compound; symmetry; theory; volume per atom [Å3/atom]
BiLaO₆Zr; No. 149; SCAN; 15.2
GaInN₂; No. 166; N12; 10.8